Calculated properties

[r2SCANh] silver tricyanomethanide in Cm: computed widest gap near the Fermi level = 4.456 eV, computed gap between filled and empty levels = 4.456 eV